Computed values

We ran ωB97M-V//ωB97X-D3(BJ) on the gas-phase dissociation WCl5(NMe3)⁺ → WCl4(NMe3)⁺ + Cl (remark: not checked against measurements; far from the other functionals) and found that its 0 K dissociation energy is 1.74 eV.

We ran ωB97M-V//ωB97X-D3(BJ) on the gas-phase dissociation Pt(CO)3(py)⁺ → Pt(CO)2(py)⁺ + CO (py: pyridine) (remark: not checked against measurements) and found that its 0 K dissociation energy is 0.53 eV.

When the gas-phase dissociation Co(vtms)(CO)(NO)⁻ → Co(vtms)(CO) + NO⁻ (vtms: vinyltrimethylsilane) is calculated with ωB97M-V//ωB97X-D3(BJ) (remark: not checked against measurements; the double hybrid and the other functionals disagree; spin-contaminated), the 0 K dissociation energy is 2.62 eV.

When the gas-phase dissociation V(NtBu)F3⁺ → VF3 + NtBu⁺ (rearranged) is calculated with ωB97M-V//ωB97X-D3(BJ) (remark: not checked against measurements; the double hybrid and the other functionals disagree; spin-contaminated; the ion is at best metastable), the 0 K dissociation energy is -0.59 eV.

We ran ωB97M-V//ωB97X-D3(BJ) on the gas-phase dissociation Pt(CO)2(PMe3)⁺ → Pt(CO)2 + PMe3⁺ (remark: not checked against measurements) and found that its 0 K dissociation energy is 2.27 eV.

We ran ωB97M-V//ωB97X-D3(BJ) on the gas-phase dissociation V(NtBu)I3⁺ → VI3 + NtBu⁺ (rearranged) (remark: not checked against measurements; the double hybrid and the other functionals disagree) and found that its 0 K dissociation energy is 0.83 eV.

When the gas-phase dissociation BCl2(iPr-amd)⁺ → BCl2 + iPr-amd⁺ (rearranged) (iPr-amd: N,N'-diisopropylacetamidinato) is calculated with ωB97M-V//ωB97X-D3(BJ) (remark: not checked against measurements), the 0 K dissociation energy is 2.95 eV.

We ran ωB97M-V//ωB97X-D3(BJ) on the gas-phase dissociation MgCpCl⁺ → MgCl⁺ + Cp (remark: not checked against measurements) and found that its 0 K dissociation energy is 2.45 eV.